{"compound": "Cd3Zn2Se2Te3", "space_group": "Imm2", "method": "SevenNet-0 (machine-learned potential)", "energy of formation [eV/atom]": -0.54}
{"compound": "Zn2MgTe3", "space_group": "Cmc21", "method": "DFT-r2SCAN", "energy of formation [eV/atom]": -0.72}
{"compound": "Ca4PdZn", "space_group": "P4/mmm", "method": "DFT (LDA)", "energy of formation [eV/atom]": -0.32}
{"compound": "Ga3AlP3Sb", "space_group": "R3m", "method": "DFT-PBEsol", "energy of formation [eV/atom]": -0.31}
{"compound": "ordered Sn0.2Si0.8C", "space_group": "P3m1", "method": "LAK", "remark": "doubtful: it includes the strain energy of another functional's geometry", "energy of formation [eV/atom]": 0.05}
{"compound": "TlMgO6I", "space_group": "P312", "method": "DFT-HSE06", "energy of formation [eV/atom]": -0.92}
{"compound": "Ba3Pb3Sr2Ta4O18", "space_group": "P-6", "method": "r2SCAN+rVV10", "energy of formation [eV/atom]": -2.87}
{"compound": "Ag2ThSr2S5", "space_group": "C2/m", "method": "rev-vdW-DF2", "energy of formation [eV/atom]": -1.61}
{"compound": "ordered MgSe0.5Te0.5", "space_group": "R3m", "method": "DFT-PBEsol", "energy of formation [eV/atom]": -0.99}
{"compound": "Ca2ZnO3", "space_group": "Immm", "method": "r2SCAN+rVV10", "energy of formation [eV/atom]": -2.59}
{"compound": "In2AlBNP3", "space_group": "Cm", "method": "DFT (LDA)", "remark": "doubtful: it includes the strain energy of another functional's geometry", "energy of formation [eV/atom]": -0.20}
{"compound": "HfTi5N6", "space_group": "P-3m1", "method": "DFT-r2SCAN", "energy of formation [eV/atom]": -1.92}
{"compound": "Rh2IrW", "space_group": "Cmcm", "method": "BEEF-vdW", "energy of formation [eV/atom]": -0.29}
{"compound": "GaBPSb", "space_group": "I212121", "method": "DFT-PBEsol", "energy of formation [eV/atom]": 0.03}
{"compound": "Ra2YSbO6", "space_group": "Fm-3m", "method": "DFT-r2SCAN", "energy of formation [eV/atom]": -2.89}
{"compound": "scheelite SrWO4", "space_group": "I41/a", "method": "r2SCAN+D3(BJ)", "energy of formation [eV/atom]": -2.91, "expt.": "formation enthalpy -2.84 eV/atom (298 K)"}
{"compound": "SnPb2ZnTe4", "space_group": "P2/m", "method": "DFT-r2SCAN", "energy of formation [eV/atom]": -0.34}
{"compound": "Zn4PbTe3Se2", "space_group": "C2/m", "method": "DFT-HSE06", "energy of formation [eV/atom]": -0.37}
{"compound": "NbAlMgSrO6", "space_group": "F-43m", "method": "DFT-PBEsol", "energy of formation [eV/atom]": -2.82}
{"compound": "HgRbCsO2", "space_group": "I4mm", "method": "SevenNet-l3i5+D3(BJ) (machine-learned potential)", "energy of formation [eV/atom]": -1.10}
{"compound": "Sc3GeO", "space_group": "Pm-3m", "method": "DFT-r2SCAN", "energy of formation [eV/atom]": -1.63}
{"compound": "MoZrC2", "space_group": "P63/mmc", "method": "r2SCAN+SOC", "energy of formation [eV/atom]": -0.65}
{"compound": "FrBe2BO3F2", "space_group": "R32", "method": "DFT (LDA)", "remark": "doubtful: it includes the strain energy of another functional's geometry", "energy of formation [eV/atom]": -3.10}
{"compound": "BeZnS2", "space_group": "P-4m2", "method": "optB88-vdW", "energy of formation [eV/atom]": -1.10}
{"compound": "NiPTe", "space_group": "P3m1", "method": "BEEF-vdW", "energy of formation [eV/atom]": -0.05}
{"compound": "CuIrMg4Ge2", "space_group": "P-6m2", "method": "DFT-PBEsol", "energy of formation [eV/atom]": -0.29}
{"compound": "CsYS2O8", "space_group": "P-3m1", "method": "r2SCAN+D3(BJ)-ATM", "energy of formation [eV/atom]": -2.31}
{"compound": "MoCr5Si2", "space_group": "P-4m2", "method": "BEEF-vdW", "energy of formation [eV/atom]": -0.29}
{"compound": "BiScBa2O6", "space_group": "Fm-3m", "method": "DFT-r2SCAN", "energy of formation [eV/atom]": -2.68}
{"compound": "ordered Ge0.25Sn0.5Si0.25", "space_group": "Cm", "method": "DFT (LDA)", "remark": "doubtful: it includes the strain energy of another functional's geometry", "energy of formation [eV/atom]": 0.19}
{"compound": "Ga4InAs2Sb3", "space_group": "R3m", "method": "rev-vdW-DF2", "remark": "doubtful: it includes the strain energy of another functional's geometry", "energy of formation [eV/atom]": -0.16}
{"compound": "MgYPdAg", "space_group": "F-43m", "method": "PET-OMAD-S (machine-learned potential)", "energy of formation [eV/atom]": -0.54}